First-principles data

At the DFT (PBE) level, a neutral Pb-on-Si antisite in SnPb2SiGe4 (Amm2) (32-atom cell) shows a density of states within about 0.4 eV of the Fermi level of 0.154 states/eV per atom. According to r²SCAN+D4, a neutral cadmium vacancy (site 4 of 4) in Cd6SSe5 (R3) (periodic cell with 24 atoms) (remark: doubtful: the moment doesn't fit the electron count, so bands are partly filled on this k-mesh) has a calculated widest gap near the Fermi level of 1.106 eV and a calculated gap between filled and empty levels of 0.000 eV. According to DFT (PBE), the neutral carbon interstitial in RuCuAl2 (P4/mmm) (32-atom simulation cell, with respect to the elemental phases) has a defect formation energy of 2.58 eV. At the r2SCAN meta-GGA level, an orthorhombic magnesium silicon nitride(010) slab (slab thickness = 6.5 Å) shows a mean distance to the nearest neighbour of 1.767 Å, a distance between the film's outermost nuclei of 5.244 Å and a shortest distance between two atoms of 1.635 Å.